Q: What does r2SCAN give for F at a vacancy of Cu near Cu on Al's site in AlCu (No. 12) (on one Al 2d site, cell angle β = 125°) (remark: another form has nearly the same energy)?
A: The distance from the F defect atom to the nearest Cu site of the perfect lattice is 1.54 Å.